Simulation summary

At the PET-MAD-S 1.6 (machine-learned potential) level, Ag5Sn2 (P-1) shows a Hill-averaged shear modulus GH of 13.91 GPa, a VRH-averaged elastic modulus E of 39.17 GPa, a Voigt-Reuss-Hill Poisson ratio ν_VRH of 0.408, an aggregate compressional wave velocity VP of 3.075 km s⁻¹, a transverse acoustic velocity vT in polycrystalline form of 1.212 km s⁻¹ and a Debye temperature derived from elastic moduli of 152.0 K.
At the PET-OMAD-S (machine-learned potential) level, Ag2Au6BiSb (C2, No. 5) shows a Hill-averaged shear modulus GH of 12.79 GPa, a VRH-averaged elastic modulus E of 37.00 GPa, a Voigt-Reuss-Hill Poisson ratio ν_VRH of 0.446, an aggregate compressional wave velocity VP of 2.928 km s⁻¹, a transverse acoustic velocity vT in polycrystalline form of 0.913 km s⁻¹ and a Debye temperature derived from elastic moduli of 116.6 K.
At the r2SCAN level, ordered Ga0.5Al0.5As0.5Sb0.5 (P3m1, No. 156) (using the GaAlPSb cell parameters) shows a Hill-averaged shear modulus GH of 37.28 GPa, a VRH-averaged elastic modulus E of 96.23 GPa, a second-order elastic constant C11 of 127.6 GPa, a second-order elastic constant C12 of 53.67 GPa, a second-order elastic constant C13 of 41.20 GPa and a second-order elastic constant C33 of 163.7 GPa.
According to PET-OMat-S (machine-learned potential), PtTlSe (C2/m) has a Hill-averaged shear modulus GH of 7.14 GPa, a VRH-averaged elastic modulus E of 18.90 GPa, a Voigt-Reuss-Hill Poisson ratio ν_VRH of 0.324, an aggregate compressional wave velocity VP of 1.680 km s⁻¹, a transverse acoustic velocity vT in polycrystalline form of 0.857 km s⁻¹ and a Debye temperature derived from elastic moduli of 95.00 K.
At the PET-OMat-S (machine-learned potential) level, CaLi2SiTe4 (I-42m) shows a Hill-averaged shear modulus GH of 9.36 GPa, a VRH-averaged elastic modulus E of 25.00 GPa, a second-order elastic constant C11 of 40.01 GPa, a second-order elastic constant C12 of 12.37 GPa, a second-order elastic constant C13 of 22.31 GPa and a second-order elastic constant C33 of 34.45 GPa.
According to PBEsol, AgScTe2 (I-42d, No. 122) has a Hill-averaged shear modulus GH of 5.37 GPa, a VRH-averaged elastic modulus E of 15.49 GPa, a second-order elastic constant C11 of 50.35 GPa, a second-order elastic constant C12 of 40.97 GPa and a second-order elastic constant C13 of 43.08 GPa.
According to GFN1-xTB (tight binding), TaW7 (Immm, No. 71) has a Hill-averaged shear modulus GH of 154.2 GPa, a VRH-averaged elastic modulus E of 397.9 GPa, a Voigt-Reuss-Hill Poisson ratio ν_VRH of 0.290, an aggregate compressional wave velocity VP of 5.343 km s⁻¹, a transverse acoustic velocity vT in polycrystalline form of 2.904 km s⁻¹ and a Debye temperature derived from elastic moduli of 377.6 K.
According to PET-OMat-S (machine-learned potential), V3GaC (Pm-3m, No. 221) has a Hill-averaged shear modulus GH of 41.37 GPa, a VRH-averaged elastic modulus E of 115.5 GPa, a second-order elastic constant C11 of 292.5 GPa, a second-order elastic constant C12 of 130.2 GPa, a second-order elastic constant C44 of 25.41 GPa and a Voigt-Reuss-Hill Poisson ratio ν_VRH of 0.396.
At the MACE-MPA-0 (machine-learned potential) level, Sc3Ir2Hg3 (P-62m) shows a Hill-averaged shear modulus GH of 37.32 GPa, a VRH-averaged elastic modulus E of 98.52 GPa, a second-order elastic constant C11 of 160.3 GPa, a second-order elastic constant C12 of 80.17 GPa, a second-order elastic constant C13 of 62.07 GPa and a second-order elastic constant C33 of 111.8 GPa.
At the PET-OMAD-S (machine-learned potential) level, PbO (lead monoxide) (Fm-3m, No. 225) (using the BaO cell parameters) shows a Hill-averaged shear modulus GH of 16.04 GPa, a VRH-averaged elastic modulus E of 41.03 GPa, a second-order elastic constant C11 of 41.57 GPa, a second-order elastic constant C12 of 25.67 GPa, a second-order elastic constant C44 of 25.58 GPa and a Voigt-Reuss-Hill Poisson ratio ν_VRH of 0.279.
At the PET-OMat-S (machine-learned potential) level, Co3PtNi4 (Cm, No. 8) shows a Hill-averaged shear modulus GH of 97.26 GPa, a VRH-averaged elastic modulus E of 244.9 GPa, a Voigt-Reuss-Hill Poisson ratio ν_VRH of 0.259, an aggregate compressional wave velocity VP of 5.231 km s⁻¹, a transverse acoustic velocity vT in polycrystalline form of 2.984 km s⁻¹ and a Debye temperature derived from elastic moduli of 437.0 K.
According to PET-OMat-S (machine-learned potential), ordered In0.75Ga0.25As0.5Sb0.5 (Amm2, No. 38) has a Hill-averaged shear modulus GH of 22.88 GPa, a VRH-averaged elastic modulus E of 58.63 GPa, a Voigt-Reuss-Hill Poisson ratio ν_VRH of 0.281, a calculated Vickers hardness (empirical relation) of 3.455 GPa, an aggregate compressional wave velocity VP of 3.757 km s⁻¹ and a transverse acoustic velocity vT in polycrystalline form of 2.072 km s⁻¹.
At the MACE-MPA-0 (machine-learned potential) level, Sc3Au2Ag (P4/mmm, No. 123) shows a Hill-averaged shear modulus GH of 37.46 GPa, a VRH-averaged elastic modulus E of 97.00 GPa, a second-order elastic constant C11 of 118.0 GPa, a second-order elastic constant C12 of 61.28 GPa, a second-order elastic constant C13 of 59.91 GPa and a second-order elastic constant C33 of 110.7 GPa.
At the SevenNet-l3i5 (machine-learned potential) level, SrNiPdSi (R3m, No. 160) shows a Hill-averaged shear modulus GH of 28.10 GPa, a VRH-averaged elastic modulus E of 74.70 GPa, a second-order elastic constant C11 of 138.9 GPa, a second-order elastic constant C12 of 64.72 GPa, a second-order elastic constant C13 of 44.45 GPa and a second-order elastic constant C33 of 91.87 GPa.
At the PET-OMat-S (machine-learned potential) level, FeAu2Ga (Fm-3m, No. 225) (remark: not the ground state) shows a Hill-averaged shear modulus GH of 14.65 GPa, a VRH-averaged elastic modulus E of 42.18 GPa, a second-order elastic constant C11 of 152.8 GPa, a second-order elastic constant C12 of 82.14 GPa, a second-order elastic constant C13 of 114.2 GPa and a second-order elastic constant C33 of 120.3 GPa.
According to PET-OMat-S (machine-learned potential), CsRb2Ag3BiSb (R3m, No. 160) has a Hill-averaged shear modulus GH of 6.85 GPa, a VRH-averaged elastic modulus E of 17.83 GPa, a second-order elastic constant C11 of 23.29 GPa, a second-order elastic constant C12 of 8.06 GPa, a second-order elastic constant C13 of 11.47 GPa and a second-order elastic constant C33 of 28.60 GPa.
According to PET-MAD-S 1.6 (machine-learned potential), Ga2AlAsN2 (C222_1, No. 20) has a Hill-averaged shear modulus GH of 75.95 GPa, a VRH-averaged elastic modulus E of 191.3 GPa, a Voigt-Reuss-Hill Poisson ratio ν_VRH of 0.260, a calculated Vickers hardness (empirical relation) of 11.47 GPa, an aggregate compressional wave velocity VP of 6.700 km s⁻¹ and a transverse acoustic velocity vT in polycrystalline form of 3.817 km s⁻¹.
At the SevenNet-l3i5 (machine-learned potential) level, Ca2Ir4LiSi3 (P-4m2, No. 115) shows a Hill-averaged shear modulus GH of 44.01 GPa, a VRH-averaged elastic modulus E of 120.4 GPa, a second-order elastic constant C11 of 213.5 GPa, a second-order elastic constant C12 of 122.5 GPa, a second-order elastic constant C13 of 122.2 GPa and a second-order elastic constant C33 of 203.7 GPa.
According to MACE-MPA-0 (machine-learned potential), Ce2RhGe (P2_1/m, No. 11) has a Hill-averaged shear modulus GH of 19.12 GPa, a VRH-averaged elastic modulus E of 52.50 GPa, a Voigt-Reuss-Hill Poisson ratio ν_VRH of 0.373, an aggregate compressional wave velocity VP of 3.421 km s⁻¹, a transverse acoustic velocity vT in polycrystalline form of 1.540 km s⁻¹ and a Debye temperature derived from elastic moduli of 180.6 K.
At the SevenNet-l3i5 (machine-learned potential) level, CdTiTeO6 (P-31m, No. 162) shows a Hill-averaged shear modulus GH of 15.88 GPa, a VRH-averaged elastic modulus E of 43.75 GPa, a maximum zone-centre vibrational frequency of the computational cell of 630.5 cm^-1, a ΔE vs. P312 order of 136.5 meV per atom and a Voigt-Reuss-Hill Poisson ratio ν_VRH of 0.377.
At the MACE-MPA-0 (machine-learned potential) level, LiPtSn (F-43m, No. 216) shows a Hill-averaged shear modulus GH of 12.64 GPa, a VRH-averaged elastic modulus E of 35.60 GPa, a second-order elastic constant C11 of 80.93 GPa, a second-order elastic constant C12 of 56.49 GPa, a second-order elastic constant C44 of 12.93 GPa and a Voigt-Reuss-Hill Poisson ratio ν_VRH of 0.408.
According to WC, Cd3STe2 (Imm2, No. 44) has a Hill-averaged shear modulus GH of 14.05 GPa, a VRH-averaged elastic modulus E of 38.48 GPa, a Voigt-Reuss-Hill Poisson ratio ν_VRH of 0.370, an aggregate compressional wave velocity VP of 3.487 km s⁻¹ and a transverse acoustic velocity vT in polycrystalline form of 1.585 km s⁻¹.
According to r2SCAN, rock-salt uranium arsenide (remark: doubtful) has a Hill-averaged shear modulus GH of 35.29 GPa, a VRH-averaged elastic modulus E of 90.34 GPa, a second-order elastic constant C11 of 189.5 GPa, a second-order elastic constant C12 of 7.94 GPa, a second-order elastic constant C44 of 16.41 GPa and a Voigt-Reuss-Hill Poisson ratio ν_VRH of 0.280.
According to PBEsol, Fe7Al (I4/mmm, No. 139) has a Hill-averaged shear modulus GH of 95.58 GPa, a VRH-averaged elastic modulus E of 240.6 GPa, a second-order elastic constant C11 of 340.9 GPa, a second-order elastic constant C12 of 38.53 GPa, a second-order elastic constant C13 of 133.3 GPa and a second-order elastic constant C33 of 208.4 GPa.